PBEsol on HSE06 geometries run on β-silicon nitride in P63/m, carbon–aluminum defect pair (C_Si–Al_Si), charge 0, spin 1/2, about C1 symmetry, nucleus: N with 2 Si at 1.72 Å, with the most spin finished: isotropic ¹⁴N hyperfine coupling a = 17.3 MHz, axial ¹⁴N hyperfine coupling b (A∥ = a + 2b) = 29.8 MHz, quadrupole coupling eQVzz/h of ¹⁴N = 3.90 MHz, net spin on the atom (in its Voronoi cell) = 0.623 electrons
HSE06 hybrid DFT run on wurtzite GaN in P63mc, B on Ga's site next to a vacancy of Ga, charge 0, spin 3/2, about C1 symmetry, nucleus: N with 3 Ga at 1.92 to 1.93 Å, 3.61 Å from the atom with the most spin finished: isotropic ¹⁴N hyperfine coupling a = 12.2 MHz, axial ¹⁴N hyperfine coupling b (A∥ = a + 2b) = 12.3 MHz, quadrupole coupling eQVzz/h of ¹⁴N = 3.92 MHz, field-gradient asymmetry η = 0.03, net spin on the atom (in its Voronoi cell) = 0.809 electrons, net s spin on the atom (in its PAW sphere) = 0.023 electrons
HSE06 hybrid DFT run on orthorhombic disilicon dinitride oxide (Si2N2O) in Cmc21, substitutional copper on the silicon site, charge -1, spin 1, about C1 symmetry, nucleus: N with 2 Si at 1.69 Å and 1 Cu at 1.89 Å, 1.89 Å from the atom with the most spin finished: isotropic ¹⁴N hyperfine coupling a = 22.5 MHz, axial ¹⁴N hyperfine coupling b (A∥ = a + 2b) = 6.36 MHz, quadrupole coupling eQVzz/h of ¹⁴N = -2.12 MHz, field-gradient asymmetry η = 0.75, net spin on the atom (in its Voronoi cell) = 0.312 electrons, net s spin on the atom (in its PAW sphere) = 0.019 electrons
HSE06 hybrid DFT run on aluminum nitride (AlN), hydrogen–carbon defect pair (H_i–C_N), charge +1, spin 1/2, about Cs symmetry, nucleus: N with 4 Al at 1.85 to 1.92 Å, 3.09 Å from the atom with the most spin, mean of 2 alike finished: isotropic ¹⁴N hyperfine coupling a = 3.41 MHz, axial ¹⁴N hyperfine coupling b (A∥ = a + 2b) = 2.52 MHz, quadrupole coupling eQVzz/h of ¹⁴N = 0.26 MHz, field-gradient asymmetry η = 0.75, net spin on the atom (in its Voronoi cell) = 0.044 electrons, net s spin on the atom (in its PAW sphere) = 0.002 electrons
HSE06 hybrid DFT run on InGaZnO4 in P2/m, N on O's site next to Si on Ga's site, Ga and Zn ordered in rows, charge +1, spin 1/2, on the O site with 2 Ga and 2 Zn at a mean 2.03 Å, about C1 symmetry, nucleus: N with 1 Si at 1.76 Å, 1 Ga at 1.99 Å and 1 Zn at 2.04 Å, part of the defect and with the most spin finished: isotropic ¹⁴N hyperfine coupling a = 33.3 MHz, axial ¹⁴N hyperfine coupling b (A∥ = a + 2b) = 39.1 MHz, quadrupole coupling eQVzz/h of ¹⁴N = 4.30 MHz, field-gradient asymmetry η = 0.36, net spin on the atom (in its Voronoi cell) = 0.826 electrons, net s spin on the atom (in its PAW sphere) = 0.023 electrons
PBEsol on HSE06 geometries run on monoclinic HfO2 in P21/c, interstitial N next to interstitial N, charge +1, spin 1/2, about C1 symmetry, nucleus: N with 1 N at 1.31 Å, 1 O at 1.38 Å and 3 Hf at 2.12 to 2.87 Å, part of the defect and with the most spin (remark: this charge is never the stable one) finished: isotropic ¹⁴N hyperfine coupling a = 54.3 MHz, axial ¹⁴N hyperfine coupling b (A∥ = a + 2b) = 18.9 MHz, quadrupole coupling eQVzz/h of ¹⁴N = 5.24 MHz, net spin on the atom (in its Voronoi cell) = 0.330 electrons